Within MACE-MPA-0 (machine-learned potential), Hg3Ga3SbAs2Te3 (Cm, monoclinic) is found to have a volume per atom of 31 Å³ per atom.
Within DFT-r2SCAN, TiRuNi2 (P4/mmm, tetragonal) is found to have a bulk resistivity × MFP, basal plane of 9.658 10⁻¹⁶ Ω m² and a product of resistivity and electron mean free path along the c direction of 6.616 10⁻¹⁶ Ω m².
La2W4SiGe3C2 (I4mm) was studied in MS1, where its volume per atom equals 17 Å³ per atom.
Within DFT-PBEsol, Mg2SnPb3As4 (Pm, monoclinic) is found to have a volume per atom of 25 Å³ per atom.
Within MACE-MPA-0 (machine-learned potential), GaAl3N2P2 (Cmm2, orthorhombic) is found to have a shear modulus (VRH average) of 47.21 GPa, a VRH-averaged elastic modulus E of 124.1 GPa, a Poisson's ratio (Voigt–Reuss–Hill average) of 0.314, a Vickers hardness HV from an empirical formula of 7.129 GPa, an aggregate compressional wave velocity VP of 7.246 km s⁻¹ and an isotropic aggregate VS of 3.773 km s⁻¹.
MgZnSnO4 (Imma) was studied in DFT-r2SCAN, where its average electron effective mass equals 0.28 m_e.
Sc2AgGa (Fm-3m) was studied in r2SCAN+rVV10, where its volume per atom equals 19 Å³ per atom.
Within DFT (LDA), Na2LiInBr2Cl4 (P1, triclinic) (+1.6% axial strain along [100] at fixed cross-section) is found to have a total energy per atom referenced to zero strain of 0.778 meV/atom and a longitudinal stress in uniaxial tension (+) or compression (−) of 0.619 GPa.